| Compound | System | Method | Remark | Result |
|---|---|---|---|---|
| WF6 adsorbed on Ge(100)-(2×1), with one Cl on each dimer atom | coverage 0.78 per nm², intact | ωB97M-V//r2SCAN+rVV10 | not checked against measurements | energy of adsorption, negative when adsorption is favorable -0.29 eV |
| gaseous SiHMe2⁺ | singlet, cation of: hydridodimethylsilicon | ωB97X-D3(BJ) | - | net Hirshfeld charge on the Si atom 0.75 e; charge from Hirshfeld population analysis on the lone H bound to the central Si 0.00 e; Hirshfeld charge per methyl ligand 0.12 e |
| gaseous Mo(C2H5)Cl4 | - | ωB97M-V//ωB97X-D3(BJ) | - | ground-state spin multiplicity 2 |
| MoBr3 on O-precovered Mo(110) (8.0 O/nm²) | supercell area of 1.12 nm² | r2SCAN+rVV10//rev-vdW-DF2 | the same calculation in rev-vdW-DF2 missed its lab check on clean surfaces; the layer rearranges into a higher form than its reference, and a lower one may exist | Ead (negative = bound) -4.64 eV |